## AlN in P6₃mc, periodically ordered alloy containing 1 Bi_N per 8 N lattice sites, wurtzite, charge-neutral Al₈N₇Bi supercell, space group P3m1, uniaxial tension along [0001], other stress components relaxed
r2SCAN meta-GGA results
lateral strain ε_lat parallel to [21̄1̄0] at 10% axial extension: -1.6 %